RPBE//r²SCAN+rVV10 gives the reaction Hf(NMe2)4 → C8H23HfN4* + H* (by C-H scission, on the surface's metal atoms; Hf(NMe2)4 = tetrakis(dimethylamido)hafnium) on bare β-Mo2N(001) (1.44 nm² cell) (remark: r2SCAN+rVV10 missed its lab check on barriers; its electronic state is in doubt; r2SCAN+rVV10's magnetism here may be an artefact; the slab has a lower form) a ΔE‡ (from the adsorbed state) of 0.69 eV and a TS energy relative to separated reactants of 0.68 eV. optB88-vdW//r²SCAN+rVV10 gives the reaction Mo(cht)(CO)3 → Mo(cht)(CO)2* + CO (Mo(cht)(CO)3 = tricarbonyl(cycloheptatriene)molybdenum) on wurtzite CoO(0001) with 5.7 bridging OH per nm² (a model of native cobalt oxide) (1.40 nm² periodic slab model) (remark: r2SCAN+rVV10 missed its lab check on barriers; an approximate top, which may be no true saddle; includes a rearrangement of the surface; the adsorbed molecule has a nearly broken bond; the saddle may be that of another motion; this method nearly closes the oxide's gap) a ΔE‡ (from the adsorbed state) of 0.76 eV.